Computed values

Task: estimate the PET-OMAD-S (machine-learned potential) result for pyrite-type MgSe2 (Pa-3) (remark: without LO-TO splitting).
Answer: highest Γ-point phonon frequency 264 cm⁻¹

Task: estimate the MACE-MPA-0 (machine-learned potential) result for Zn₂MgLa (Amm2, orthorhombic) (remark: doubtful: it relaxed to a cell whose proportions differ from the given one's by over 8%; without LO-TO splitting).
Answer: highest Γ-point phonon frequency 180 cm⁻¹

Task: estimate the PBEsol result for ordered Ge₀.₄Sn₀.₆ (R3m, rhombohedral) (biaxially strained by +3% in the (0001) plane) (remark: without LO-TO splitting).
Answer: highest Γ-point phonon frequency 213 cm⁻¹

Task: estimate the r²SCAN result for Ga₄InCuS₈ (P4̄2m, tetragonal) (remark: without LO-TO splitting).
Answer: highest Γ-point phonon frequency 384 cm⁻¹